β-Ga2O3 in C2/m, F on O's site, in its lowest form at each charge | DD-r²SCAN (remark: not checked against measurements) | lowest principal value of the defect elastic dipole, q = +1, Fermi energy at the valence-band maximum (expansion positive): 0.0 eV | middle of the three eigenvalues of the elastic dipole P, charge state q = +1, Fermi level pinned at the VBM, P > 0 for expansion: 2.5 eV | most positive principal value of the elastic dipole tensor for charge state +1, Fermi level pinned at the VBM (positive for an expansive defect): 3.0 eV
surface reaction AlH(ads) → Al(ads) + H(ads) on Mo(110) | harmonic transition-state theory on optB88-vdW//rev-vdW-DF2 (remark: the same calculation in rev-vdW-DF2 missed its lab check on barriers) | log₁₀ of the forward rate constant kf (s⁻¹) at 200 °C: 11.5 | log₁₀ of the forward rate constant kf (s⁻¹) at 300 °C: 11.7 | log₁₀ of the forward rate constant kf (s⁻¹) at 400 °C: 11.9 | log10 kb (s⁻¹ per site, unit coverages) at 300 °C: 9.2
gaseous IrF3, 10 Pa in 100 Pa of N2 | unimolecular rate theory on r²SCAN-D4//PBE0-D3(BJ) (remark: the same calculation in ωB97M-V missed its lab check on main-group rates) | log₁₀ k_uni,tot (s⁻¹), upper bound for one-step decomposition at T = 100 °C: -31.9 | log₁₀ k_uni,tot (s⁻¹), upper bound for one-step decomposition at T = 200 °C: -22.6 | log₁₀ k_uni,tot (s⁻¹), upper bound for one-step decomposition at T = 300 °C: -16.6 | log₁₀ k_uni,tot (s⁻¹), upper bound for one-step decomposition at T = 400 °C: -12.4
wurtzite ZnO with Mg on 8.33% of the cation sites, stress-free, one quasi-random Zn44Mg4O48 cell, single domain | DFT-r2SCAN (remark: not checked against measurements) | stiffness tensor element c11: 209 GPa | stiffness tensor element c12: 126 GPa | stiffness tensor element c13: 111 GPa | stiffness tensor element c33: 216 GPa | stiffness tensor element c44: 39 GPa
loss of one O atom from adsorbed OOH to the Cu(111) surface, leaving OH* and O* | rev-vdW-DF2 | r‡(O–O), breaking bond: 1.63 angstrom | abs(ν_imag) at the TS, rigid slab: 197 1/cm | net atomic Bader charges summed over the adsorbate in the transition state: -0.70 e | zero-point energy correction to the forward activation energy: -0.02 eV
the reaction SiBr2Cl* → SiBrCl* + Br* on Si-terminated C49-TiSi2(021) (axes a < c < b) | harmonic transition-state theory on optB88-vdW//rev-vdW-DF2 (remark: the same calculation in rev-vdW-DF2 missed its lab check on barriers) | log₁₀ of the forward rate constant kf (s⁻¹) at 200 °C: 8.0 | log₁₀ of the forward rate constant kf (s⁻¹) at 300 °C: 8.8 | log₁₀ of the forward rate constant kf (s⁻¹) at 400 °C: 9.4 | log10 kb (s⁻¹ per site, unit coverages) at 300 °C: 3.3
isolated slab with 5 metal-atom layers built from bulk ferroelectric Pca21 HfO2 in the (111) orientation, bulk polarization along c, 1×2 supercell, OH⁻ on the positive termination and H⁺ on the negative one, each at a coverage of 1 per 90 Å² cell | one-shot HSE06 on r²SCAN+rVV10 orbitals and geometries (remark: not checked against measurements) | polymorph energy of the bulk from which the slab was cut, measured from the monoclinic (P21/c) bulk: 71.9 meV per cation
monoclinic (P21/c) HfO2 with Fe on 12.5% of the cation sites and compensating vacancies on 3.12% of the O sites, stress-free, one quasi-random Hf28Fe4O62 cell | DFT-r2SCAN (remark: not checked against measurements) | ΔE vs. Pca2_1: -58.1 meV per formula unit
amorphous Ga-Zn oxide (Ga:Zn = 1:2), Ga atom (bonded to 4 O; to 5 O without the defect; 2.75 Å from the defect) at interstitial H (charge -1; as a hydroxyl; nearest metals Ga at 2.3 Å, Zn at 2.4 Å, Ga at 2.7 Å, Ga at 2.8 Å and Zn at 2.9 Å) | HSE06 on r²SCAN geometries (remark: such values missed their lab check; a learned potential made the glass; metals trap two of the electrons, and in HSE06 such forms are almost never as stable as charge +1) | C_Q (e²qQ/h) of ⁷¹Ga: -23.6 MHz
first-formed intermediate in the aqueous reaction of H3PO4 with the SiCN model cluster Si(NH2)3-NHCH3 that cleaves the silicon–nitrogen bond, 3 further explicit waters, etchant at 1 mol/L, associative path; at this point: adduct | B3LYP-D4/C-PCM | d(Si–N) for the bond to the leaving group: 1.974 angstrom | length of the new Si-O bond: 1.680 angstrom | ∠(new bond, bond to LG): 86 °
2-atom Co cluster on H-passivated Si(110) with one H per surface Si atom, lowest-energy configuration found, surface reaction allowed | r²SCAN+rVV10 (remark: this method missed its lab check; it reacts with the surface, and a lower structure may well be missing) | energy gain per atom on clustering of isolated adatoms (positive if clustering is favorable): 0.39 eV | average binding energy per atom of the supported cluster, free-atom reference (positive = bound): 3.34 eV
diamond-cubic Ge in No. 227, Ir_Ge defect, spin magnetic moments of 1 and 0 μB in charge states 0 and -1, respectively | HISS (remark: the spin is unsure; such values missed their lab check) | free-to-bound emission linewidth at 0 K (electron capture in charge state 0): 0.10 eV | full width at half maximum of the emission band at 0 K for hole capture at charge -1: 0.11 eV
bilayer van der Waals heterostructure of ZrSe2 on GaSe with parallel AbbA BcA stacking, registry given bottom first, anions in caps, strained to a shared lattice constant a | optB86b-vdW (remark: not checked against measurements) | VBM relative to the vacuum level above: -5.735 eV | conduction band edge with respect to the vacuum level above the slab: -5.320 eV
In-Ga-Zn oxide (amorphous, 4:2:3 metal atomic ratio), Ga atom (with a share of the trapped electrons; neighbours O at 1.86, 1.89 and 1.90 Å; nearest metal In at 2.69 Å; 1.5 Å from the defect) at an O vacancy (charge 0; the missing O was bonded to 1 In, 1 Ga and 1 Zn; nearest metals Ga at 1.5 Å, In at 1.7 Å, Zn at 2.3 Å, In at 3.2 Å and Zn at 3.4 Å) | r²SCAN ΔSCF (remark: not checked against measurements; a learned potential made the glass) | Ga 2p XPS binding energy shift vs. the mean over Ga atoms in the defect-free film: -0.05 eV
pristine (110) facet of GaP, reaction GaCH3(g) → GaCH3* (adsorption of a growth species), calculated in a cell of 1.25 square nanometers | r²SCAN+rVV10 (remark: charges from the smooth valence density) | Bader charge of the adsorbed Ga atom: 0.69 e | Bader charge of the adsorbed C atom: -0.37 e
interstitially incorporated Al in amorphous CaMgSi2O6, q = 0 e, averaged over the simulation cells | DFT-r2SCAN (remark: a learned potential made the glass; charge or spin leaves the guest in some cells) | Q_Bader(Al) at the saddle point of the migration path: 2.12 e | transition-state total magnetic moment for migration: 1 μ_B | dNN(Al) at the migration transition state: 1.79 angstrom | deformation energy of the glass at the diffusion transition state: 10.78 eV